LaV(PO4)2 in C2 by r2SCAN+U shifted to the HSE06 gap → RI (long-wavelength limit) 1.75, ε_inf 3.07, index of refraction at 589 nm 1.77, Δn (long-wavelength limit) 0.071, birefringence at 589 nm 0.080, νd 50
monoclinic FeGa2VO6 in #15 by r2SCAN+U shifted to the HSE06 gap → RI (long-wavelength limit) 2.17, ε_inf 4.70, index of refraction at 589 nm 2.32, Δn (long-wavelength limit) 0.309, birefringence at 589 nm 0.512, threshold energy for direct absorption of 1 per micrometer 1.45 eV
monoclinic KCu2H3P2O8F2 in #12 by r2SCAN shifted to the HSE06 gap → RI (long-wavelength limit) 1.58, ε_inf 2.50, index of refraction at 589 nm 1.60, Δn (long-wavelength limit) 0.061, birefringence at 589 nm 0.067, νd 53
Li2TlReBr8 in P-1 by r2SCAN+rVV10 shifted to the HSE06 gap → RI (long-wavelength limit) 2.60, ε_inf 6.76, index of refraction at 589 nm 2.12, Δn (long-wavelength limit) 0.910, birefringence at 589 nm 1.812, threshold energy for direct absorption of 1 per micrometer 0.71 eV
tetragonal Cd4BeTe5 in #82 by r2SCAN+rVV10 shifted to the HSE06 gap → RI (long-wavelength limit) 2.69, ε_inf 7.23, index of refraction at 589 nm 3.07, Δn (long-wavelength limit) 0.014, birefringence at 589 nm 0.018, threshold energy for direct absorption of 1 per micrometer 2.02 eV
monoclinic C26H32N2O13 in #5 by r2SCAN+rVV10 shifted to the HSE06 gap → RI (long-wavelength limit) 1.65, ε_inf 2.71, index of refraction at 589 nm 1.67, Δn (long-wavelength limit) 0.069, birefringence at 589 nm 0.084, νd 31
Ba(OH)Br·4H2O in P-1 by r2SCAN+rVV10 shifted to the HSE06 gap → RI (long-wavelength limit) 1.59, ε_inf 2.53, index of refraction at 589 nm 1.61, Δn (long-wavelength limit) 0.013, birefringence at 589 nm 0.014, νd 50
monoclinic LiHgPuO5 in #15 by r2SCAN shifted to the HSE06 gap → RI (long-wavelength limit) 2.23, ε_inf 4.98, index of refraction at 589 nm 2.41, Δn (long-wavelength limit) 0.129, birefringence at 589 nm 0.230, threshold energy for direct absorption of 1 per micrometer 2.78 eV
cubic Cs2SnI6 (cesium hexaiodostannate(IV)) in #225 by r2SCAN+rVV10 shifted to the HSE06 gap → RI (long-wavelength limit) 2.19, ε_inf 4.81, index of refraction at 589 nm 2.21, threshold energy for direct absorption of 1 per micrometer 1.26 eV, calculated absorption onset energy minus bandgap 0.49 eV, threshold energy for direct absorption of 10 per micrometer 2.25 eV
rhombohedral Sr2Pb7O16 in #148 by r2SCAN shifted to the HSE06 gap → RI (long-wavelength limit) 2.43, ε_inf 5.93, index of refraction at 589 nm 2.59, Δn (long-wavelength limit) 0.031, birefringence at 589 nm 0.151, threshold energy for direct absorption of 1 per micrometer 1.28 eV
monoclinic Na2CaPuCl8 in #10 by r2SCAN+rVV10 shifted to the HSE06 gap → RI (long-wavelength limit) 1.76, ε_inf 3.10, index of refraction at 589 nm 1.86, Δn (long-wavelength limit) 0.065, birefringence at 589 nm 0.079, threshold energy for direct absorption of 1 per micrometer 2.20 eV
K2Mn3Br2Cl6 in R-3m by r2SCAN+U+rVV10 shifted to the HSE06 gap → RI (long-wavelength limit) 1.73, ε_inf 2.99, index of refraction at 589 nm 1.76, Δn (long-wavelength limit) 0.010, birefringence at 589 nm 0.011, νd 38